Computed values

Calculations on titanium(IV) oxide(100) (P21/m) with r2SCAN yield a surface energy of 0.4 J/m². In experiments on TiO2 (rutile, P42/mnm), the mean surface energy is 2.2 J/m² (anhydrous surface).
With r2SCAN, we obtain for the (221) surface of Co4GeSi7 (P-43m) (no spin) a surface energy of 1.7 J/m².
Calculations on Cd2 Hg1 Rb2 Te4(001) (Ibam) with r2SCAN+rVV10 (remark: may be polar) yield a surface energy of 0.6 J/m².
Calculations on η-Hf3N2(01-18) (R-3m) with r2SCAN yield a surface energy of 2.2 J/m².
Calculations on the (102) surface of Cu2BeSiTe4 (I-4) with r2SCAN (remark: may be polar) yield a surface energy of 0.5 J/m².
Calculations on Be1 Mg1 Te2(102) (I-42d) with r2SCAN yield a surface energy of 0.4 J/m².
With r2SCAN, we obtain for the (041) surface of Y2NiSn6 (Cmmm) (no spin) a surface energy of 0.9 J/m².
With r2SCAN, we obtain for Pd1 Sn1 Te1(11-20) (R3) a surface energy of 0.7 J/m².
Calculations on Ge2 O7 Rb2 Si1(10-1) (P21) with r2SCAN+rVV10 yield a surface energy of 0.8 J/m².
Calculations on the (211) surface of Sc5Se6S2 (P4332) with r2SCAN+rVV10 yield a surface energy of 0.6 J/m².
Calculations on Cu1 Ga1 Te4 Zn2(110) (Pmn21) with r2SCAN yield a surface energy of 0.3 J/m².
With r2SCAN, we obtain for the (001) surface of Ca5Al6V4O24 (I4122) a surface energy of 1.0 J/m².